Calculated properties

crystal	space group	functional	result
Mg₆In₅Sb	#10	r²SCAN	plasma energy 7.14 eV; rms electron group velocity at E_F 11.0 ×10⁵ m/s; ρλ 11.1 ×10⁻¹⁶ Ω m²; minimum plasma frequency 6.66 eV; ħω_p (max) 7.97 eV; product of bulk resistivity and mean free path (ρ_0λ) along the optimal axis 9.38 ×10⁻¹⁶ Ω m²
HfZrPd₃	#12	r²SCAN	plasma energy 3.55 eV; rms electron group velocity at E_F 3.72 ×10⁵ m/s; ρλ 16.2 ×10⁻¹⁶ Ω m²; minimum plasma frequency 2.75 eV; ħω_p (max) 3.95 eV; product of bulk resistivity and mean free path (ρ_0λ) along the optimal axis 12.3 ×10⁻¹⁶ Ω m²
NbRh₆Ga₅	#71	r²SCAN	plasma energy 3.52 eV; rms electron group velocity at E_F 4.43 ×10⁵ m/s; ρλ 18.6 ×10⁻¹⁶ Ω m²; minimum plasma frequency 1.65 eV; ħω_p (max) 5.13 eV; product of bulk resistivity and mean free path (ρ_0λ) along the optimal axis 9.10 ×10⁻¹⁶ Ω m²
Cr₂Co₃Ir₃	#6	r²SCAN	plasma energy 3.83 eV; rms electron group velocity at E_F 3.38 ×10⁵ m/s; ρλ 12.5 ×10⁻¹⁶ Ω m²; minimum plasma frequency 3.52 eV; ħω_p (max) 4.10 eV; product of bulk resistivity and mean free path (ρ_0λ) along the optimal axis 10.1 ×10⁻¹⁶ Ω m²
Sr8Bi5Te	I-4	r2SCAN+rVV10	plasma energy 1.43 eV; rms electron group velocity at E_F 2.37 ×10⁵ m/s; ρλ 61.6 ×10⁻¹⁶ Ω m²
SrAgInSn2	I-4m2	r²SCAN	plasma energy 2.97 eV; rms electron group velocity at E_F 5.96 ×10⁵ m/s; ρλ 36.6 ×10⁻¹⁶ Ω m²; minimum plasma frequency 2.74 eV; ħω_p (max) 3.08 eV; product of bulk resistivity and mean free path (ρ_0λ) along the optimal axis 35.5 ×10⁻¹⁶ Ω m²
Ta₈Nb₂Au	#12	r²SCAN	plasma energy 4.56 eV; rms electron group velocity at E_F 4.24 ×10⁵ m/s; ρλ 10.7 ×10⁻¹⁶ Ω m²; minimum plasma frequency 3.60 eV; ħω_p (max) 5.59 eV; product of bulk resistivity and mean free path (ρ_0λ) along the optimal axis 7.13 ×10⁻¹⁶ Ω m²
Sr2Pd8P	Amm2	r²SCAN	plasma energy 3.10 eV; rms electron group velocity at E_F 4.04 ×10⁵ m/s; ρλ 22.0 ×10⁻¹⁶ Ω m²; minimum plasma frequency 1.94 eV; ħω_p (max) 3.64 eV; product of bulk resistivity and mean free path (ρ_0λ) along the optimal axis 15.7 ×10⁻¹⁶ Ω m²
Mg6Ag5Au	Cmmm	r²SCAN	plasma energy 7.70 eV; rms electron group velocity at E_F 12.3 ×10⁵ m/s; ρλ 10.5 ×10⁻¹⁶ Ω m²; minimum plasma frequency 7.61 eV; ħω_p (max) 7.89 eV; product of bulk resistivity and mean free path (ρ_0λ) along the optimal axis 10.1 ×10⁻¹⁶ Ω m²
Fe₂Rh₆Pt	#12	r²SCAN	plasma energy 2.79 eV; rms electron group velocity at E_F 2.12 ×10⁵ m/s; ρλ 14.8 ×10⁻¹⁶ Ω m²; minimum plasma frequency 2.49 eV; ħω_p (max) 3.04 eV; product of bulk resistivity and mean free path (ρ_0λ) along the optimal axis 12.3 ×10⁻¹⁶ Ω m²
Zr₃CuZn₂	#123	r²SCAN	plasma energy 3.22 eV; rms electron group velocity at E_F 2.78 ×10⁵ m/s; ρλ 14.9 ×10⁻¹⁶ Ω m²; minimum plasma frequency 3.19 eV; ħω_p (max) 3.23 eV; product of bulk resistivity and mean free path (ρ_0λ) along the optimal axis 13.9 ×10⁻¹⁶ Ω m²
RhPt6In	C2/m	r²SCAN	plasma energy 3.89 eV; rms electron group velocity at E_F 2.94 ×10⁵ m/s; ρλ 11.1 ×10⁻¹⁶ Ω m²; minimum plasma frequency 3.48 eV; ħω_p (max) 4.18 eV; product of bulk resistivity and mean free path (ρ_0λ) along the optimal axis 9.74 ×10⁻¹⁶ Ω m²
Y₃NiRh₂	#123	r²SCAN	plasma energy 4.53 eV; rms electron group velocity at E_F 5.44 ×10⁵ m/s; ρλ 14.3 ×10⁻¹⁶ Ω m²; minimum plasma frequency 4.05 eV; ħω_p (max) 5.37 eV; product of bulk resistivity and mean free path (ρ_0λ) along the optimal axis 11.8 ×10⁻¹⁶ Ω m²
Eu₂Ir₂GeC	#71	r²SCAN	plasma energy 3.28 eV; rms electron group velocity at E_F 3.97 ×10⁵ m/s; ρλ 25.6 ×10⁻¹⁶ Ω m²; minimum plasma frequency 1.07 eV; ħω_p (max) 4.15 eV; product of bulk resistivity and mean free path (ρ_0λ) along the optimal axis 18.5 ×10⁻¹⁶ Ω m²
La₄In₂S	#12	r²SCAN	plasma energy 1.91 eV; rms electron group velocity at E_F 2.33 ×10⁵ m/s; ρλ 33.3 ×10⁻¹⁶ Ω m²; minimum plasma frequency 1.15 eV; ħω_p (max) 2.76 eV; product of bulk resistivity and mean free path (ρ_0λ) along the optimal axis 16.8 ×10⁻¹⁶ Ω m²
Sr2MgIn3	Fmmm	r²SCAN	plasma energy 2.86 eV; rms electron group velocity at E_F 5.19 ×10⁵ m/s; ρλ 34.3 ×10⁻¹⁶ Ω m²; minimum plasma frequency 2.29 eV; ħω_p (max) 3.35 eV; product of bulk resistivity and mean free path (ρ_0λ) along the optimal axis 28.0 ×10⁻¹⁶ Ω m²
La₃RhCu₂In₃	#189	r²SCAN	plasma energy 3.31 eV; rms electron group velocity at E_F 3.55 ×10⁵ m/s; ρλ 17.0 ×10⁻¹⁶ Ω m²; minimum plasma frequency 3.27 eV; ħω_p (max) 3.40 eV; product of bulk resistivity and mean free path (ρ_0λ) along the optimal axis 14.9 ×10⁻¹⁶ Ω m²
Ca6Pd2Au	Immm	r²SCAN	plasma energy 2.70 eV; rms electron group velocity at E_F 3.67 ×10⁵ m/s; ρλ 26.3 ×10⁻¹⁶ Ω m²; minimum plasma frequency 2.60 eV; ħω_p (max) 2.80 eV; product of bulk resistivity and mean free path (ρ_0λ) along the optimal axis 24.4 ×10⁻¹⁶ Ω m²
Ag2Al	P21/m	r²SCAN	plasma energy 6.57 eV; rms electron group velocity at E_F 10.7 ×10⁵ m/s; ρλ 12.8 ×10⁻¹⁶ Ω m²; minimum plasma frequency 6.35 eV; ħω_p (max) 6.73 eV; product of bulk resistivity and mean free path (ρ_0λ) along the optimal axis 12.1 ×10⁻¹⁶ Ω m²
ErRu₂P₂	#139	r²SCAN	plasma energy 4.38 eV; rms electron group velocity at E_F 5.61 ×10⁵ m/s; ρλ 15.9 ×10⁻¹⁶ Ω m²; minimum plasma frequency 3.80 eV; ħω_p (max) 5.36 eV; product of bulk resistivity and mean free path (ρ_0λ) along the optimal axis 11.4 ×10⁻¹⁶ Ω m²
Mg2RhIn2	I41/amd	r²SCAN	plasma energy 5.80 eV; rms electron group velocity at E_F 7.90 ×10⁵ m/s; ρλ 12.3 ×10⁻¹⁶ Ω m²; minimum plasma frequency 4.43 eV; ħω_p (max) 6.38 eV; product of bulk resistivity and mean free path (ρ_0λ) along the optimal axis 10.5 ×10⁻¹⁶ Ω m²
CaRhAu	#74	r²SCAN	plasma energy 4.05 eV; rms electron group velocity at E_F 4.12 ×10⁵ m/s; ρλ 13.8 ×10⁻¹⁶ Ω m²; minimum plasma frequency 3.83 eV; ħω_p (max) 4.46 eV; product of bulk resistivity and mean free path (ρ_0λ) along the optimal axis 12.3 ×10⁻¹⁶ Ω m²
CeMg2Si2	P4/mmm	r²SCAN	plasma energy 1.50 eV; rms electron group velocity at E_F 1.85 ×10⁵ m/s; ρλ 51.5 ×10⁻¹⁶ Ω m²; minimum plasma frequency 1.33 eV; ħω_p (max) 1.58 eV; product of bulk resistivity and mean free path (ρ_0λ) along the optimal axis 44.3 ×10⁻¹⁶ Ω m²
SrMgAgSn₂	#119	r²SCAN	plasma energy 4.18 eV; rms electron group velocity at E_F 8.99 ×10⁵ m/s; ρλ 25.7 ×10⁻¹⁶ Ω m²; minimum plasma frequency 3.45 eV; ħω_p (max) 4.50 eV; product of bulk resistivity and mean free path (ρ_0λ) along the optimal axis 22.8 ×10⁻¹⁶ Ω m²
CdAl₃(BO₃)₄	#155	r²SCAN	plasma energy 0.62 eV; rms electron group velocity at E_F 1.17 ×10⁵ m/s; ρλ 160 ×10⁻¹⁶ Ω m²; minimum plasma frequency 0.24 eV; ħω_p (max) 0.74 eV; product of bulk resistivity and mean free path (ρ_0λ) along the optimal axis 115 ×10⁻¹⁶ Ω m²
Sc2HfRh5Si2	P4/mbm	r²SCAN	plasma energy 4.23 eV; rms electron group velocity at E_F 5.48 ×10⁵ m/s; ρλ 16.4 ×10⁻¹⁶ Ω m²; minimum plasma frequency 1.57 eV; ħω_p (max) 6.97 eV; product of bulk resistivity and mean free path (ρ_0λ) along the optimal axis 6.50 ×10⁻¹⁶ Ω m²
ordered Sr₃In₁.₅Al₀.₅	#11	r²SCAN	plasma energy 0.81 eV; rms electron group velocity at E_F 2.00 ×10⁵ m/s; ρλ 177 ×10⁻¹⁶ Ω m²; minimum plasma frequency 0.69 eV; ħω_p (max) 0.87 eV; product of bulk resistivity and mean free path (ρ_0λ) along the optimal axis 146 ×10⁻¹⁶ Ω m²
BaRh(PO₄)₂	#12	r²SCAN	plasma energy 1.03 eV; rms electron group velocity at E_F 1.58 ×10⁵ m/s; ρλ 79.0 ×10⁻¹⁶ Ω m²; minimum plasma frequency 0.40 eV; ħω_p (max) 1.41 eV; product of bulk resistivity and mean free path (ρ_0λ) along the optimal axis 41.7 ×10⁻¹⁶ Ω m²
Ni₃Sb₅Te	#10	r²SCAN	plasma energy 3.89 eV; rms electron group velocity at E_F 5.57 ×10⁵ m/s; ρλ 19.1 ×10⁻¹⁶ Ω m²; minimum plasma frequency 3.48 eV; ħω_p (max) 4.45 eV; product of bulk resistivity and mean free path (ρ_0λ) along the optimal axis 14.9 ×10⁻¹⁶ Ω m²
La₂FeCoSi₂	#115	r²SCAN	plasma energy 2.33 eV; rms electron group velocity at E_F 3.12 ×10⁵ m/s; ρλ 31.0 ×10⁻¹⁶ Ω m²; minimum plasma frequency 2.26 eV; ħω_p (max) 2.37 eV; product of bulk resistivity and mean free path (ρ_0λ) along the optimal axis 30.2 ×10⁻¹⁶ Ω m²
Mg₃Ag₂Ga₃	#63	r²SCAN	plasma energy 5.44 eV; rms electron group velocity at E_F 8.17 ×10⁵ m/s; ρλ 14.6 ×10⁻¹⁶ Ω m²; minimum plasma frequency 5.02 eV; ħω_p (max) 6.08 eV; product of bulk resistivity and mean free path (ρ_0λ) along the optimal axis 12.6 ×10⁻¹⁶ Ω m²
MgZrSn	P4/nmm	r²SCAN	plasma energy 3.24 eV; rms electron group velocity at E_F 4.66 ×10⁵ m/s; ρλ 23.1 ×10⁻¹⁶ Ω m²; minimum plasma frequency 2.58 eV; ħω_p (max) 4.27 eV; product of bulk resistivity and mean free path (ρ_0λ) along the optimal axis 15.3 ×10⁻¹⁶ Ω m²